compound	space group	system	theory	remark	result
tetragonal LaY2Pd9	P4/mmm, no. 123	Ni substituting for Pd (site 2 of 4), 1 of 18 replaced	r2SCAN+rVV10	doubtful	total magnetic moment per cell 0.825 μB; largest on-site spin moment 0.713 μB
Na2BeGeSe4	I-4	neutral Se-on-Na antisite (site 2 of 2), 32-atom cell	r²SCAN	doubtful	total magnetic moment per cell 1 μB; largest on-site spin moment 0.428 μB
hexagonal silicon(IV) oxide (SiO2)	P6_322, no. 182	Au substituting for Si, 1 of 12 replaced	r²SCAN	-	total magnetic moment per cell 3 μB; largest on-site spin moment 0.970 μB
rhombohedral Y6MoO12	R-3, no. 148	Ti substituting for Y, 1 of 12 replaced	r²SCAN	-	total magnetic moment per cell 1 μB
gamma-indium(II) selenide	R3m, no. 160	Ni substituting for In (site 2 of 2), 1 of 14 replaced	DFT-LDA	doubtful	total magnetic moment per cell 1 μB
triclinic ferrous dititanate (FeTi2O5)	P-1, no. 2	neutral O vacancy defect (next to 1 Fe and 3 Ti), calculated in a cell of 32 atoms	r²SCAN	-	total magnetic moment per cell 0.000 μB; largest on-site spin moment 3.609 μB
Cu2HgSnTe4	I-42m	W substituting for Sn, 1 in 4	GGA-PBEsol	doubtful: the moment doesn't fit the electron count, so bands are partly filled on this k-mesh	total magnetic moment per cell 0.519 μB; largest on-site spin moment 0.371 μB
trigonal TiMo3Se4Te4	P3m1, no. 156	neutral Mo vacancy defect (site 2 of 3), calculated in a cell of 36 atoms	SOGGA	doubtful	total magnetic moment per cell 0.000 μB